{"formula": "4H-SiC(000-1), with one H on each top C atom, after replacing 12.2 H per nm² by I", "case": "removal of one surface atom as CI4(g), 0.98 nm² cell", "xc": "rev-vdW-DF2//r2SCAN+rVV10", "remark": "not checked against measurements; a rebuilt layer, which a real surface needn't reach; an upper bound; on the hexagonally stacked one of this polytype's two terraces", "removal energy (at the easiest site found, with any ligands taken from the surface) [eV]": 5.93}
{"formula": "TiO2-terminated (001) surface of tetragonal SrTiO3, bare before adsorbing 9.9 HCl per nm²", "case": "removal of one surface atom as TiCl4(g), 1.21 nm² cell", "xc": "HSE06//r2SCAN+rVV10", "remark": "not checked against measurements; a rebuilt layer, which a real surface needn't reach; an upper bound", "removal energy (at the easiest site found, with any ligands taken from the surface) [eV]": 2.47}
{"formula": "diamond(100)-(2×1), with one H on each dimer atom, after replacing 7.9 H per nm² by F", "case": "removal of one surface atom as CF(g), 1.01 nm² cell", "xc": "rev-vdW-DF2//r2SCAN+rVV10", "remark": "not checked against measurements; an upper bound", "removal energy (at the easiest site found, with any ligands taken from the surface) [eV]": 9.14}